hydroxylated (001) surface of anatase TiO2 with 4.7 terminal OH groups per nm², Ti atom (in C2H7O3Ti; bonded to 3 O, and to 2 O of the surface) of the adsorbed product of the step O-Ti(OMe)3* + H2O → O-Ti(OH)(OMe)2* + MeOH (earlier: Ti(OMe)4 monomer binds at O-H and loses OMe as MeOH), at a coverage of 0.78/nm²
functional: r2SCAN on r2SCAN+rVV10 geometries
remark: the real surface's full reconstruction is left out; the product may have lower forms
initial-state Bader charge of Ti (no core hole): 2.28 e
final-state Bader charge of Ti, including the core-hole charge: 2.08 e
Bader electrons gained by the adsorbate upon core-hole creation (overestimates the charge transfer): 0.52